First-principles data

formula & symmetry & case & method & remark & result \\
\hline
CoPV2 & I-4, #82 & - & GGA-PBE & - & atomic volume 12.1 A^3/atom \\
GeSbScTe4 & - & 2D slab & DFT-LDA & doubtful: it includes the strain energy of another functional's geometry & formation energy from the elements -0.44 eV atom⁻¹ \\
Ti2Te3S & - & sheet, -3% biaxial strain in its plane & WC & - & density of states within about 0.2 eV of the Fermi energy 0.715 states/eV per atom; strain energy E_s 16.60 meV per atom; average in-plane stress (tensile positive) -2.430 N/m \\
Lu2O6SnSr & R32, #155 & - & MACE-MPA-0 (machine-learned potential) & without LO-TO splitting & maximum zone-center phonon frequency (no LO-TO splitting) 662 cm⁻¹ \\